DFT results

| Compound | Symmetry | Case | Theory | Result | measured |
|---|---|---|---|---|---|
| (3 0 -1) monoclinic chromium titanium telluride Cr2TiTe4 surface | C2/m, no. 12 | - | r²SCAN | work function 4.86 eV | - |
| monoclinic magnesium mercury selenide Mg2HgSe3 | Cc, no. 9 | - | HSEsol | net magnetic moment 0.00 μB per atom | - |
| (2 1 1) tetragonal tantalum manganese boride Ta2MnB2 surface | P4/mbm, no. 127 | - | r2SCAN+rVV10 | surface energy 3.62 J/m² | - |
| CaGa2S4 | R-3m | - | r2SCAN+rVV10 | density 3.27 g/cm³; energy above competing phases 109 meV/atom; cohesive energy 4.16 eV/atom | - |
| (10-11) rhombohedral titanium oxide Ti3O2 surface | R-3c, no. 167 | - | r²SCAN | work function 2.87 eV | - |
| orthorhombic bismuth indium oxide Bi3InO7 | C222_1, no. 20 | - | r2SCAN+rVV10 | net magnetic moment 0.00 μB per atom | - |
| (30-31) hexagonal Ca-Lu-Hg compound CaLuHg6 surface | P-6m2, no. 187 | - | r²SCAN | surface energy 0.63 J/m² | - |
| Ta6Nb5Rh | Immm | - | r²SCAN | width of the hyperbolic range of photon energy 0.00 eV; chroma C* 5; lightness L* 81; redness a* 2; yellowness b* 4; least plasma energy over polarisations 5.53 eV | - |
| orthorhombic Sc-Ni-Al compound Sc5Ni2Al3 | Cmcm, no. 63 | - | r²SCAN | resistivity at 300 K 83.0 μΩ cm | - |
| monoclinic Rb2Sb3Te6 | C2/m, no. 12 | - | r2SCAN+rVV10 | volume 38.7 Å³ per atom | - |
| tetragonal AlSr2O3F | P4/nmm, no. 129 | - | r²SCAN | net magnetic moment 0.00 μB per atom | - |
| RhAsS | P213 | - | r²SCAN | volume 16.3 Å³ per atom | - |
| rhombohedral sodium indium selenide NaInSe2 | R-3m, no. 166 | - | r2SCAN+rVV10 | lattice thermal conductivity along a at 300 K by the Boltzmann equation in r2SCAN 2.68 W/(m K); lattice thermal conductivity along b at 300 K by the Boltzmann equation in r2SCAN 2.68 W/(m K); lattice thermal conductivity along c at 300 K by the Boltzmann equation in r2SCAN 1.39 W/(m K); free path beyond which half of the heat is carried at 300 K by the Boltzmann equation in r2SCAN 7.1 nm; mean lattice thermal conductivity with one isotope of each element at 300 K by the Boltzmann equation in r2SCAN 2.27 W/(m K); share of the heat-carrying phonons' scattering that is by four-phonon collisions at 300 K by the Boltzmann equation in r2SCAN 12.0 % | - |
| Ce2Ni3ZnSi4 | P-4m2 | - | r²SCAN | formation energy -0.74 eV per atom | - |
| tetragonal yttrium carbide Y3C5 | P4/mmm, no. 123 | - | r²SCAN | net magnetic moment 0.00 μB per atom | - |
| orthorhombic vanadium aluminum carbide V5AlC2 | Immm, no. 71 | - | phonons alone in r2SCAN, at 300 K | mean free path of electrons at 300 K in r2SCAN, with any correction for spin-orbit coupling 5.0 nm; phonon-limited resistivity at 300 K 34.11 μΩ cm | - |
| V3MoO6 | R3 | - | HSE06, on the structure from r2SCAN+U+rVV10, of the electrons alone, at long wavelengths | birefringence 0.090; refractive index 2.592 | - |
| ferroelectric LiTaO3 | R3c | - | r2SCAN+D4 | net magnetic moment 0.00 μB per atom | - |
| A15 HgZr3 | - | - | r²SCAN | bulk modulus 110 GPa | - |
| monoclinic GaAgTeSe | Cc, no. 9 | temperature: 600, bands: hse06, doping: 19 | r2SCAN's bands fitted to HSE06's (with spin-orbit coupling) | band gap of the bands used, in HSE06 with spin-orbit coupling, negative for an overlap 1.20 eV | - |
| orthorhombic titanium aluminum oxide Ti3AlO | Cmcm, no. 63 | - | r2SCAN with the coupling to phonons | Sommerfeld coefficient γ in r2SCAN 8.76 mJ/(mol K²) | - |
| La5Se7 | C2/m | - | r2SCAN, from the optical spectrum | plasma energy of the free electrons 1.76 eV | - |
| rhombohedral B6As | R-3m, no. 166 | temperature: 300 | Boltzmann equation in PET-MAD, on a structure that the potential relaxed and DFT didn't | share of the lattice thermal conductivity that is tunnelling between modes at 300 K by the Boltzmann equation in a learned potential 0.00 %; share of the heat-carrying phonons' scattering that is by four-phonon collisions at 300 K by the Boltzmann equation in a learned potential 2.0 %; free path beyond which half of the heat is carried at 300 K by the Boltzmann equation in a learned potential 380.4 nm; lattice thermal conductivity along a at 300 K by the Boltzmann equation in a learned potential 118.98 W/(m K); lattice thermal conductivity along b at 300 K by the Boltzmann equation in a learned potential 118.98 W/(m K); lattice thermal conductivity along c at 300 K by the Boltzmann equation in a learned potential 103.68 W/(m K) | thermal conductivity = 1.2 W/(cm K) (boron carbide type, rhombohedral, 300 K, crystal orientation not reported) |
| orthorhombic mercury zinc sulfide Hg2ZnS3 | Imm2, no. 44 | - | a photodiode's simulation (drift-diffusion, with HSE06's gap and carriers and r2SCAN+rVV10's spectrum) | saturation current density 1353.3 A/cm²; quantum efficiency at 850 nm 98 % | - |